Simulation summary

[LAK on r2SCAN geometries] amorphous Ga-Zn oxide (Ga:Zn = 1:5), O atom (bonded to 4 Zn; to 3 Zn without the defect; 2.79 Å from the defect) at an O vacancy holding two H (charge 0; as two H on metals; the missing O was bonded to 2 Ga and 1 Zn; nearest metals Ga at 1.7 Å, Zn at 1.9 Å, Ga at 2.9 Å, Zn at 3.4 Å and Zn at 3.6 Å) (remark: such values missed their lab check; a learned potential made the glass; includes a lasting rearrangement of the glass): quadrupole coupling C_Q of ¹⁷O = 2.65 MHz